Relaxed structures from a DFT study of the reaction Ti(OiPr)4 → Ti(OiPr)3* + OiPr* (dissociative adsorption) on bare monoclinic ZrO2(-111)

They can include metastable forms, forms that only their symmetry keeps from distorting, and reference structures, such as a clean host or a free molecule. Many lattices were held, and may come from another functional. Learned potentials proposed many of the starting structures, and made any amorphous part.

A slab (12 C, 28 H, 76 O, 1 Ti and 36 Zr atoms), relaxed in r2SCAN+rVV10 with the first 36 atoms held:
153
Lattice="11.9703 0 0 -4.9808 11.1149 0 0 0 30" pbc="T T F"
O 8.003 3.232 6
O 2.352 6.937 6
O -3.298 10.642 6
O 10.682 0.442 6.446
O 5.032 4.147 6.446
O -0.619 7.852 6.446
O 4.436 0.532 6.537
O -1.214 4.237 6.537
O 5.106 7.942 6.537
O 8.232 0.659 6.926
Zr 9.528 2.347 6.899
O 2.582 4.364 6.926
Zr 3.877 6.052 6.899
O -3.069 8.069 6.926
Zr -1.773 9.757 6.899
O 1.8 2.027 7.142
O 8.12 5.732 7.142
O 2.47 9.437 7.142
Zr 3.832 2.599 7.155
Zr -1.819 6.304 7.155
Zr 4.501 10.009 7.155
Zr 6.307 0.128 7.431
Zr 0.589 0.353 7.428
Zr 0.657 3.833 7.431
Zr 6.909 4.058 7.428
Zr 6.976 7.538 7.431
Zr 1.258 7.762 7.428
O 5.876 2.143 7.948
O 0.226 5.848 7.948
O 6.546 9.553 7.948
O -0.562 2.257 8.149
O 5.758 5.962 8.149
O 0.108 9.667 8.149
O 8.593 3.098 8.498
O 2.943 6.803 8.498
O -2.708 10.508 8.498
O 3.768 2.961 9.15
O -1.876 6.652 9.128
O 4.443 10.351 9.139
O 6.693 0.205 9.515
O 1.052 3.911 9.519
O 7.351 7.628 9.508
O 0.25 0.308 9.734
O 6.561 4.011 9.74
O 0.918 7.709 9.738
Zr 6.21 9.477 10.046
Zr 5.524 2.08 10.065
Zr -0.089 5.766 10.052
O 4.255 0.465 10.203
O -1.387 4.175 10.229
O 4.918 7.883 10.239
Zr -0.271 2.29 10.285
Zr 6.039 5.999 10.31
Zr 0.398 9.695 10.285
Zr 8.616 3.605 10.503
Zr 2.964 7.287 10.537
Zr -2.679 11.021 10.511
O 9.73 1.719 10.57
O 4.091 5.425 10.612
O -1.565 9.142 10.588
Zr 8.449 0.13 10.743
Zr -2.851 7.544 10.727
Zr 2.816 3.825 10.812
O 1.785 1.897 11.104
O 8.101 5.601 11.061
O 2.457 9.28 11.09
O 7.3 1.983 11.286
O 1.653 5.68 11.309
O -4.009 9.39 11.29
O -1.102 6.683 11.617
O 4.559 2.918 11.697
O 5.253 10.381 11.665
O -0.292 2.683 12.319
O 6.047 6.478 12.338
O 0.417 10.186 12.315
O 8.914 3.632 12.643
O -2.401 11.026 12.638
O 3.25 7.329 12.747
O 8.106 0.058 12.836
O -3.181 7.465 12.84
O 2.493 3.764 12.943
Zr 7.746 5.531 13.337
Zr 1.432 1.832 13.385
Zr 7.679 2.062 13.357
Zr 2.114 9.24 13.366
Zr -3.604 9.478 13.365
Zr 1.978 5.78 13.465
O 6.548 3.85 13.62
O 0.02 5.202 13.612
Zr -1.175 6.987 13.596
O 0.841 7.58 13.64
Zr 5.181 10.759 13.635
O 0.247 0.163 13.737
Zr 4.54 3.215 13.766
O 5.774 1.492 13.901
Zr -1.212 3.543 13.874
O 6.437 8.968 13.894
Zr -0.533 10.908 13.911
Zr 5.175 7.338 13.978
O 9.538 1.657 14.286
O 3.972 5.343 14.32
O -1.761 9.077 14.295
O 3.298 1.642 14.366
O -2.346 5.446 14.377
O 3.991 9.246 14.352
O 0.339 2.711 14.809
O 6.761 6.393 14.793
O 1.016 10.044 14.824
O 1.91 5.701 15.716
H -0.037 6.252 15.719
O 4.708 3.707 16.038
H 7.263 2.46 16.057
O 4.541 7.073 16.179
Ti 3.745 5.384 16.254
H 5.388 0.986 16.396
H 5.743 8.695 16.414
H 7.208 4.176 16.546
C 0.737 6.066 16.475
H 1.255 8.162 16.567
H 0.266 3.982 16.735
C 6.939 3.158 16.838
C 5.442 3.036 17.08
H 7.016 6.738 17.087
C 5.257 7.959 17.07
H 3.909 1.519 17.241
C 4.998 1.591 17.219
C 0.967 7.349 17.24
C 0.238 4.909 17.314
H 3.518 9.193 17.361
H -0.794 5.108 17.622
H 7.485 2.886 17.746
H 0.04 7.643 17.742
C 6.333 7.19 17.809
H 5.209 3.571 18.007
O 3.482 5.194 18.028
H 1.74 7.21 17.998
C 4.271 8.68 17.963
H 5.399 1.17 18.148
H 0.839 4.786 18.215
H 5.885 6.407 18.426
H 6.892 7.866 18.463
H 3.771 7.974 18.631
H 4.797 9.42 18.574
H 2.118 3.077 18.734
H 3.721 2.807 19.434
C 3.132 4.89 19.362
C 2.812 3.409 19.509
H 2.227 5.474 19.593
H 5.161 4.781 20.096
H 4.431 6.392 20.24
C 4.235 5.321 20.315
H 2.36 3.222 20.486
H 3.942 5.095 21.343

A slab (12 C, 28 H, 76 O, 1 Ti and 36 Zr atoms), relaxed in r2SCAN+rVV10 with the first 36 atoms held:
153
Lattice="11.9703 0 0 -4.9808 11.1149 0 0 0 30" pbc="T T F"
O 8.003 3.232 6
O 2.352 6.937 6
O -3.298 10.642 6
O 10.682 0.442 6.446
O 5.031 4.147 6.446
O -0.619 7.852 6.446
O 4.436 0.532 6.537
O -1.214 4.237 6.537
O 5.106 7.942 6.537
O 8.232 0.659 6.926
Zr 9.528 2.347 6.899
O 2.582 4.364 6.926
Zr 3.877 6.052 6.899
O -3.069 8.069 6.926
Zr -1.773 9.757 6.899
O 1.8 2.027 7.142
O 8.12 5.732 7.142
O 2.47 9.437 7.142
Zr 3.832 2.599 7.155
Zr -1.819 6.304 7.155
Zr 4.501 10.009 7.155
Zr 6.307 0.128 7.431
Zr 0.589 0.353 7.428
Zr 0.657 3.833 7.431
Zr 6.909 4.058 7.428
Zr 6.976 7.538 7.431
Zr 1.258 7.763 7.428
O 5.876 2.143 7.948
O 0.226 5.848 7.948
O 6.546 9.553 7.948
O -0.562 2.257 8.149
O 5.758 5.962 8.149
O 0.108 9.667 8.149
O 8.593 3.098 8.498
O 2.943 6.803 8.498
O -2.708 10.508 8.498
O 3.764 2.947 9.141
O -1.881 6.655 9.139
O 4.456 10.362 9.135
O 6.69 0.215 9.516
O 1.042 3.918 9.516
O 7.365 7.622 9.515
O 0.249 0.299 9.741
O 6.559 4.004 9.732
O 0.911 7.718 9.748
Zr 5.535 2.074 10.042
Zr 6.215 9.468 10.049
Zr -0.104 5.783 10.075
O 4.257 0.467 10.241
O -1.396 4.172 10.219
O 4.922 7.876 10.222
Zr -0.269 2.291 10.281
Zr 6.045 5.997 10.284
Zr 0.382 9.714 10.344
Zr 8.618 3.602 10.515
Zr 2.954 7.265 10.499
Zr -2.679 11.016 10.521
O 9.74 1.717 10.578
O 4.087 5.423 10.58
O -1.573 9.141 10.6
Zr 8.464 0.144 10.725
Zr 2.776 3.853 10.779
Zr -2.831 7.521 10.767
O 2.491 9.287 11.03
O 1.782 1.895 11.079
O 8.088 5.579 11.072
O 7.292 1.97 11.296
O 1.644 5.697 11.315
O -3.994 9.389 11.305
O 4.564 2.959 11.652
O -1.096 6.657 11.664
O 5.247 10.354 11.666
O -0.278 2.74 12.309
O 6.055 6.486 12.315
O 0.449 10.117 12.379
O 8.898 3.604 12.645
O 3.204 7.345 12.679
O -2.387 11.087 12.704
O 8.121 0.021 12.831
O 2.43 3.787 12.87
O -3.232 7.407 12.869
Zr 2.202 9.217 13.18
Zr 1.424 1.847 13.36
Zr 7.677 2.022 13.38
Zr 7.738 5.498 13.358
Zr -3.615 9.465 13.361
Zr 2.048 5.769 13.536
Zr 4.53 3.298 13.617
Zr 5.203 10.705 13.649
O 0.228 0.156 13.672
O 6.563 3.811 13.694
Zr -1.227 6.962 13.711
O 0.865 7.614 13.748
O 0.076 5.208 13.789
O 5.782 1.429 13.945
Zr -1.199 3.538 13.892
Zr 5.156 7.239 13.924
O 6.443 8.932 13.923
O -1.743 9.02 14.109
Zr -0.643 10.997 14.089
O 4.047 5.293 14.154
O 9.534 1.621 14.288
O 3.296 1.831 14.306
O 3.993 9.156 14.332
O -2.394 5.373 14.373
O 0.323 2.666 14.815
O 6.677 6.349 14.818
O 1.155 9.794 14.922
O 2.161 6.675 15.653
Ti 0.919 8.185 15.787
O -0.72 7.272 15.909
O -1.125 10.896 16.012
H 2.954 4.048 16.086
H 4.725 5.853 16.441
H -2.638 6.754 16.381
H 2.027 1.66 16.636
H 4.508 2.398 16.58
H 1.282 4.341 16.568
H 2.621 10.886 16.654
C 2.323 4.547 16.825
C 2.605 6.033 16.881
C -1.713 6.984 16.924
H -1.101 4.916 17.011
H 5.763 1.257 17.092
C 4.062 6.369 17.141
H 4.219 7.451 17.067
C 3.748 0.48 17.225
H -2.167 9.065 17.177
C 4.755 1.62 17.308
H 3.842 9.787 17.311
H 1.627 0.109 17.391
C 2.315 0.958 17.423
O 1.357 8.711 17.438
C 3.014 10.453 17.576
C -1.271 5.755 17.69
H 2.003 6.467 17.687
H 2.534 4.09 17.796
C -1.932 8.198 17.798
H -0.997 10.884 18.038
H 8.382 0.138 18.213
H -0.341 5.959 18.233
H 4.346 6.064 18.153
H 4.75 2.075 18.304
C 1.927 9.679 18.304
H 2.2 1.453 18.393
H -2.037 5.465 18.414
H -1.034 8.423 18.381
H -2.76 8.011 18.488
H 1.117 10.371 18.578
H 3.249 8.298 19.302
C 2.435 8.984 19.554
H 1.634 8.414 20.031
H 2.814 9.717 20.271

A slab (12 C, 28 H, 76 O, 1 Ti and 36 Zr atoms), relaxed in r2SCAN+rVV10 with the first 36 atoms held:
153
Lattice="11.9703 0 0 -4.9808 11.1149 0 0 0 30" pbc="T T F"
O 8.003 3.232 6
O 2.352 6.937 6
O -3.298 10.642 6
O 10.682 0.442 6.446
O 5.031 4.147 6.446
O -0.619 7.852 6.446
O 4.436 0.532 6.537
O -1.214 4.237 6.537
O 5.106 7.942 6.537
O 8.232 0.659 6.926
Zr 9.528 2.347 6.899
O 2.582 4.364 6.926
Zr 3.877 6.052 6.899
O -3.069 8.069 6.926
Zr -1.773 9.757 6.899
O 1.8 2.027 7.142
O 8.12 5.732 7.142
O 2.47 9.437 7.142
Zr 3.832 2.599 7.155
Zr -1.819 6.304 7.155
Zr 4.501 10.009 7.155
Zr 6.307 0.128 7.431
Zr 0.589 0.353 7.428
Zr 0.657 3.833 7.431
Zr 6.909 4.058 7.428
Zr 6.976 7.538 7.431
Zr 1.258 7.763 7.428
O 5.876 2.143 7.948
O 0.226 5.848 7.948
O 6.546 9.553 7.948
O -0.562 2.257 8.149
O 5.758 5.962 8.149
O 0.108 9.667 8.149
O 8.593 3.098 8.498
O 2.943 6.803 8.498
O -2.708 10.508 8.498
O 3.765 2.945 9.14
O -1.882 6.657 9.14
O 4.455 10.36 9.135
O 6.691 0.214 9.515
O 1.04 3.919 9.515
O 7.366 7.624 9.517
O 0.248 0.298 9.74
O 6.56 4.003 9.733
O 0.91 7.72 9.748
Zr 5.537 2.073 10.042
Zr 6.216 9.468 10.049
Zr -0.108 5.784 10.075
O 4.258 0.466 10.241
O -1.396 4.171 10.221
O 4.922 7.877 10.221
Zr -0.269 2.291 10.282
Zr 6.046 5.996 10.282
Zr 0.383 9.714 10.346
Zr 8.619 3.598 10.517
Zr 2.954 7.268 10.497
Zr -2.678 11.016 10.52
O 9.739 1.715 10.576
O 4.087 5.424 10.58
O -1.572 9.142 10.601
Zr 8.463 0.141 10.727
Zr 2.777 3.852 10.773
Zr -2.831 7.521 10.774
O 2.491 9.287 11.032
O 1.78 1.896 11.074
O 8.089 5.578 11.074
O 7.292 1.965 11.299
O 1.642 5.698 11.309
O -3.992 9.391 11.31
O 4.564 2.956 11.65
O -1.1 6.657 11.668
O 5.25 10.356 11.666
O -0.283 2.733 12.313
O 6.055 6.482 12.31
O 0.461 10.127 12.383
O 8.899 3.6 12.646
O 3.2 7.348 12.676
O -2.39 11.098 12.702
O 8.124 0.018 12.835
O 2.427 3.784 12.86
O -3.24 7.406 12.879
Zr 2.198 9.216 13.188
Zr 1.426 1.849 13.357
Zr 7.679 2.017 13.385
Zr 7.734 5.493 13.355
Zr -3.609 9.468 13.361
Zr 2.041 5.764 13.518
Zr 4.532 3.297 13.615
Zr 5.206 10.701 13.649
O 0.232 0.154 13.685
O 6.563 3.805 13.69
Zr -1.232 6.959 13.719
O 0.067 5.209 13.789
O 0.862 7.603 13.755
Zr -1.198 3.536 13.9
Zr 5.151 7.238 13.913
O 6.443 8.926 13.907
O 5.789 1.423 13.96
O -1.701 9.026 14.038
O 4.047 5.288 14.14
Zr -0.646 10.994 14.089
O 9.537 1.618 14.294
O 3.299 1.835 14.303
O 3.992 9.154 14.336
O -2.406 5.372 14.372
O 0.337 2.68 14.816
O 6.661 6.341 14.816
O 1.157 9.768 14.951
O 2.182 6.615 15.626
Ti 0.943 8.144 15.795
O -0.743 7.32 15.947
H 8.451 7.577 15.998
O -1.201 10.885 15.993
H 3.177 4.937 16.215
H -2.662 9.121 16.383
H 1.883 1.654 16.545
H 4.748 6.717 16.628
H 4.28 2.402 16.683
C 2.768 5.83 16.699
C -2.918 8.121 16.739
H 9.465 5.41 16.757
H 2.583 10.835 16.751
H 0.924 4.831 17.144
C -1.654 7.356 17.085
H 1.421 0.063 17.174
C 3.554 0.439 17.208
H 5.553 1.282 17.205
C 2.107 0.905 17.308
C 3.916 6.588 17.331
C 4.524 1.602 17.39
C -1.962 5.943 17.54
O 1.279 8.665 17.474
H -3.534 8.212 17.639
C 1.7 5.387 17.678
H 3.583 7.567 17.681
H 3.722 9.841 17.678
H -1.054 5.394 17.79
C 2.838 10.481 17.752
H -1.112 7.892 17.874
H -1.247 10.826 18.021
H 4.315 6.028 18.181
H 1.251 6.238 18.197
H 1.913 1.345 18.292
C 1.669 9.714 18.349
H 8.067 0.225 18.382
H 4.459 2.012 18.404
H 2.141 4.717 18.422
H -2.595 5.985 18.432
H 0.807 10.389 18.429
H 2.831 8.46 19.675
C 1.971 9.135 19.72
H 1.113 8.576 20.1
H 2.202 9.938 20.425

A slab (12 C, 28 H, 76 O, 1 Ti and 36 Zr atoms), relaxed in r2SCAN+rVV10 with the first 36 atoms held:
153
Lattice="11.9703 0 0 -4.9808 11.1149 0 0 0 30" pbc="T T F"
O 8.003 3.232 6
O 2.352 6.937 6
O -3.298 10.642 6
O 10.682 0.442 6.446
O 5.031 4.147 6.446
O -0.619 7.852 6.446
O 4.436 0.532 6.537
O -1.214 4.237 6.537
O 5.106 7.942 6.537
O 8.232 0.659 6.926
Zr 9.528 2.347 6.899
O 2.582 4.364 6.926
Zr 3.877 6.052 6.899
O -3.069 8.069 6.926
Zr -1.773 9.757 6.899
O 1.8 2.027 7.142
O 8.12 5.732 7.142
O 2.47 9.437 7.142
Zr 3.832 2.599 7.155
Zr -1.819 6.304 7.155
Zr 4.501 10.009 7.155
Zr 6.307 0.128 7.431
Zr 0.589 0.353 7.428
Zr 0.657 3.833 7.431
Zr 6.909 4.058 7.428
Zr 6.976 7.538 7.431
Zr 1.258 7.763 7.428
O 5.876 2.143 7.948
O 0.226 5.848 7.948
O 6.546 9.553 7.948
O -0.562 2.257 8.149
O 5.758 5.962 8.149
O 0.108 9.667 8.149
O 8.593 3.098 8.498
O 2.943 6.803 8.498
O -2.708 10.508 8.498
O 3.766 2.944 9.14
O -1.882 6.658 9.139
O 4.454 10.36 9.136
O 6.69 0.214 9.517
O 1.041 3.917 9.514
O 7.365 7.622 9.515
O 0.248 0.298 9.74
O 6.562 4.005 9.733
O 0.91 7.722 9.747
Zr 5.538 2.073 10.042
Zr 6.216 9.468 10.049
Zr -0.107 5.785 10.074
O 4.26 0.466 10.247
O -1.396 4.173 10.218
O 4.922 7.878 10.221
Zr -0.269 2.29 10.278
Zr 6.045 5.998 10.283
Zr 0.383 9.716 10.351
Zr 8.619 3.6 10.516
Zr 2.954 7.271 10.497
Zr -2.679 11.013 10.522
O 9.738 1.715 10.574
O 4.088 5.427 10.58
O -1.572 9.142 10.603
Zr 8.463 0.141 10.728
Zr 2.779 3.853 10.771
Zr -2.832 7.523 10.769
O 2.483 9.289 11.038
O 1.783 1.893 11.075
O 8.09 5.582 11.076
O 7.293 1.966 11.297
O 1.644 5.699 11.303
O -3.995 9.389 11.305
O 4.57 2.965 11.648
O -1.095 6.664 11.665
O 5.247 10.355 11.666
O -0.282 2.735 12.305
O 6.06 6.49 12.313
O 0.445 10.116 12.399
O 8.899 3.599 12.643
O 3.202 7.348 12.676
O -2.387 11.079 12.704
O 8.119 0.017 12.837
O 2.43 3.787 12.856
O -3.222 7.418 12.875
Zr 2.19 9.211 13.195
Zr 1.422 1.847 13.348
Zr 7.68 2.019 13.382
Zr 7.736 5.499 13.357
Zr -3.616 9.469 13.368
Zr 2.041 5.762 13.513
Zr 4.534 3.3 13.614
Zr 5.202 10.702 13.649
O 0.226 0.158 13.678
O 6.568 3.81 13.694
Zr -1.227 6.964 13.715
O 0.861 7.599 13.738
O 0.066 5.208 13.771
O 5.788 1.427 13.947
Zr -1.197 3.538 13.889
Zr 5.151 7.236 13.919
O 6.439 8.933 13.918
O 4.053 5.29 14.142
Zr -0.645 11.006 14.112
O -1.759 9.04 14.17
O 9.539 1.618 14.288
O 3.292 1.831 14.275
O 3.988 9.151 14.336
O -2.396 5.372 14.358
O 0.339 2.684 14.807
O 6.673 6.352 14.818
O 1.143 9.739 14.967
O 2.158 6.584 15.623
Ti 0.935 8.112 15.809
O -0.727 7.244 15.937
H -2.773 7.286 16.089
O -1.04 11.068 16.054
H 3.038 4.834 16.19
H 1.871 1.685 16.541
H 4.158 2.716 16.484
H 3.469 10.077 16.637
C 2.67 5.738 16.69
H 4.662 6.596 16.684
H -1.887 5.056 16.807
C -1.915 7.215 16.774
H 5.59 1.788 16.987
H 0.74 4.87 17.078
H -1.823 9.326 17.137
C 3.704 0.727 17.204
C 4.543 2.002 17.22
H 1.635 0.113 17.329
C 2.22 1.037 17.35
C 3.835 6.413 17.379
O 1.385 8.703 17.443
H 1.183 10.723 17.393
C -1.992 5.889 17.503
C 1.554 5.34 17.633
C -1.93 8.402 17.708
C 3.243 10.228 17.696
H 3.518 7.357 17.826
H 8.483 0.141 17.967
H 9.001 5.805 17.987
C 1.766 9.983 17.956
H 4.012 0.12 18.075
H 4.495 2.481 18.204
H 4.226 5.763 18.168
H 1.171 6.206 18.181
H 2.024 1.541 18.303
H -1.217 5.821 18.269
H -2.876 8.421 18.258
H 3.866 9.553 18.291
H 1.934 4.614 18.359
H -1.11 8.329 18.428
C 1.415 10.045 19.43
H 0.351 9.857 19.586
H 1.653 11.034 19.831
H 1.986 9.297 19.989

A slab (12 C, 28 H, 76 O, 1 Ti and 36 Zr atoms), relaxed in r2SCAN+rVV10 with the first 36 atoms held:
153
Lattice="11.9703 0 0 -4.9808 11.1149 0 0 0 30" pbc="T T F"
O 8.003 3.232 6
O 2.352 6.937 6
O -3.298 10.642 6
O 10.682 0.442 6.446
O 5.032 4.147 6.446
O -0.619 7.852 6.446
O 4.436 0.532 6.537
O -1.214 4.237 6.537
O 5.106 7.942 6.537
O 8.232 0.659 6.926
Zr 9.528 2.347 6.899
O 2.582 4.364 6.926
Zr 3.877 6.052 6.899
O -3.069 8.069 6.926
Zr -1.773 9.757 6.899
O 1.8 2.027 7.142
O 8.12 5.732 7.142
O 2.47 9.437 7.142
Zr 3.832 2.599 7.155
Zr -1.819 6.304 7.155
Zr 4.501 10.009 7.155
Zr 6.307 0.128 7.431
Zr 0.589 0.353 7.428
Zr 0.657 3.833 7.431
Zr 6.909 4.058 7.428
Zr 6.976 7.538 7.431
Zr 1.258 7.762 7.428
O 5.876 2.143 7.948
O 0.226 5.848 7.948
O 6.546 9.553 7.948
O -0.562 2.257 8.149
O 5.758 5.962 8.149
O 0.108 9.667 8.149
O 8.593 3.098 8.498
O 2.943 6.803 8.498
O -2.708 10.508 8.498
O 3.765 2.944 9.139
O -1.883 6.658 9.139
O 4.454 10.361 9.136
O 6.69 0.214 9.517
O 1.041 3.917 9.514
O 7.365 7.623 9.515
O 0.247 0.298 9.741
O 6.561 4.005 9.733
O 0.91 7.722 9.747
Zr 5.538 2.073 10.042
Zr 6.216 9.469 10.05
Zr -0.107 5.785 10.074
O 4.259 0.467 10.246
O -1.396 4.173 10.22
O 4.922 7.878 10.221
Zr -0.269 2.29 10.28
Zr 6.045 5.998 10.283
Zr 0.383 9.716 10.35
Zr 8.619 3.601 10.517
Zr 2.954 7.271 10.497
Zr -2.679 11.014 10.522
O 9.739 1.716 10.576
O 4.088 5.426 10.581
O -1.573 9.143 10.604
Zr 8.464 0.142 10.729
Zr 2.779 3.853 10.77
Zr -2.833 7.523 10.769
O 2.484 9.289 11.036
O 1.783 1.893 11.075
O 8.09 5.581 11.077
O 7.293 1.967 11.298
O 1.644 5.699 11.303
O -3.995 9.389 11.306
O 4.569 2.963 11.647
O -1.095 6.665 11.665
O 5.246 10.354 11.669
O -0.282 2.733 12.307
O 6.06 6.492 12.313
O 0.444 10.115 12.396
O 8.9 3.601 12.644
O 3.201 7.347 12.675
O -2.388 11.081 12.707
O 8.119 0.018 12.837
O 2.429 3.787 12.855
O -3.224 7.417 12.875
Zr 2.191 9.212 13.192
Zr 1.422 1.847 13.351
Zr 7.68 2.02 13.383
Zr 7.737 5.499 13.358
Zr -3.617 9.469 13.369
Zr 2.041 5.762 13.512
Zr 4.534 3.3 13.613
O 0.225 0.159 13.68
O 6.567 3.81 13.693
Zr -1.227 6.965 13.716
O 0.862 7.599 13.743
Zr 5.199 10.702 13.654
O 0.065 5.209 13.771
O 5.788 1.425 13.948
Zr -1.197 3.539 13.891
Zr 5.151 7.238 13.919
O 6.439 8.933 13.925
O 4.053 5.29 14.139
Zr -0.645 11.004 14.11
O -1.76 9.038 14.165
O 9.536 1.619 14.291
O 3.295 1.835 14.281
O 3.986 9.15 14.337
O -2.396 5.374 14.363
O 0.339 2.684 14.809
O 6.672 6.352 14.819
O 1.14 9.745 14.957
O 2.164 6.586 15.618
Ti 0.942 8.12 15.806
O -0.721 7.254 15.934
O -1.062 11.046 16.049
H -2.765 7.267 16.108
H 3.054 4.845 16.196
H 2.013 1.847 16.543
H 4.424 2.636 16.505
H 4.735 6.535 16.603
H 2.743 10.759 16.572
C 2.708 5.763 16.686
H -1.838 5.06 16.838
C -1.898 7.216 16.784
H 5.728 1.556 17.042
H -1.846 9.333 17.115
C 3.739 0.706 17.207
H 0.792 4.911 17.159
H 1.621 0.292 17.293
C 2.291 1.156 17.342
C 4.706 1.885 17.252
C 3.904 6.447 17.312
O 1.381 8.662 17.45
C -1.946 5.898 17.528
H 3.851 9.777 17.548
C 2.993 10.454 17.59
C 1.627 5.387 17.678
H 3.627 7.438 17.678
C -1.924 8.416 17.702
H 9.056 5.804 18.028
H 3.969 0.059 18.074
H 8.257 0.224 18.168
H 4.685 2.367 18.234
H 4.278 5.856 18.154
H 1.267 6.262 18.225
C 1.8 9.77 18.238
H 2.132 1.653 18.305
H -1.157 5.849 18.282
H -2.86 8.423 18.268
H 0.956 10.473 18.258
H 2.031 4.669 18.398
H -1.091 8.374 18.411
C 2.086 9.287 19.648
H 2.923 8.584 19.651
H 1.211 8.785 20.068
H 2.343 10.132 20.292
